Calculated properties

[rev-vdW-DF2] NH-precovered Ir(111) (5.8 NH per nm²) with adsorbed NH3, 1.03 nm² cell: shortest bond from adsorbate N to surface Ir = 2.17 Å, longest N-H bond length within the adsorbate = 1.03 Å